Computed values

gallium mononitride (GaN), Ca dopant on a Ga site paired with a Sc dopant on a Ga site (Ca<sub>Ga</sub>–Sc<sub>Ga</sub>), charge 0, spin 1/2, about C1 symmetry, nucleus: N with 4 Ga at 1.92 to 1.96 Å, 2.88 Å from the atom with the most spin / PBEsol on HSE06 geometries / ¹⁴N isotropic hyperfine coupling constant 2.11 MHz / dipolar hyperfine coupling T of ¹⁴N (A∥ = A<sub>iso</sub> + 2T) 3.29 MHz / e²Qq/h (¹⁴N) 0.25 MHz / net spin within the atom's Voronoi cell 0.062 electrons